compound; symmetry; theory; result
(100) cubic MgMnNi4 surface; F-43m, #216; r²SCAN; WF 4.35 eV
hexagonal LaFeSi; P-6m2, #187; r²SCAN; "calculated density 5.54 g cm⁻³; energy relative to competing phases 175 meV/atom; cohesive energy E_c 4.79 eV atom⁻¹; DOS at the Fermi level 0.55 per eV per atom"